DFT results

| formula | space group | theory | remark | formation energy referenced to the Cmmm phases of YSc3N4 and YAl3N4 [meV per atom] |
|---|---|---|---|---|
| YScAl2N4 | Cmmm | GGA-PBE | doubtful: the cell and its end members may not have kept one structure | 161.2 |